Calculated properties

At the r2SCAN level, Ni₄Co₈Pd₃Pt in P3m1, No. 156 (remark: doubtful: it includes the strain energy of another functional's geometry) shows an enthalpy of formation of 0.05 eV atom⁻¹.
According to PBEsol, Sc₈C₄N in R-3m, No. 166 has an enthalpy of formation of -0.72 eV atom⁻¹.
According to r2SCAN, Sr₁₂Si₃GeO₄ in Pm, No. 6 has an enthalpy of formation of -1.53 eV atom⁻¹.
According to r2SCAN+D3(BJ)-ATM+SOC, Cs₃K₃H₄F₂ in C2, No. 5 has an enthalpy of formation of -1.15 eV atom⁻¹.
According to r2SCAN+rVV10, NaBa3SrTa3O12 in R-3m has an enthalpy of formation of -3.23 eV atom⁻¹.
At the r2SCAN level, Ti₃Cu₂AgS₈ in R-3m, No. 166 shows an enthalpy of formation of -1.06 eV atom⁻¹.
According to PBEsol, Mg₄ZnHg₃F₈ in R-3m, No. 166 has an enthalpy of formation of -2.46 eV atom⁻¹.
According to MS-B86bl, In₄TeS in C2/m, No. 12 (remark: doubtful: it includes the strain energy of another functional's geometry) has an enthalpy of formation of -0.17 eV atom⁻¹.